First-principles data

formula  symmetry  system  functional  work function φ [eV]
BaAg4Sb2  P42/mnm  (001) surface, 11.2 Å film  r²SCAN+SOC  3.99